First-principles data

Compound; Case; Method; r(Al–I) for the bond made in the reaction [Å]; Mayer bond order of the Al–I bond formed in the reaction
reactant-side complex (gas-phase ligand exchange, CuI + AlH(CH₃)₂ → CuH + Al(CH₃)₂I); multiplicity = 1; ωB97X-D3(BJ); 2.79; 0.47